Simulation summary

* interstitial H in amorphous Ga-Sn-Zn oxide (Ga:Sn:Zn = 1:2:4): DD-PBE0 (remark: a learned potential made the glass; not checked against measurements) std. dev. across sites of the relative energy of OH with two neighboring trapped electrons vs. the hydride (charge -1) 0.43 eV
* interstitial H in amorphous In-Sn-Zn oxide (In:Sn:Zn = 4:1:1): DD-PBE0 (remark: a learned potential made the glass; not checked against measurements; some of its traps are shallow in r2SCAN, and may ionise in a larger cell) std. dev. across sites of the relative energy of OH with two neighboring trapped electrons vs. the hydride (charge -1) 0.54 eV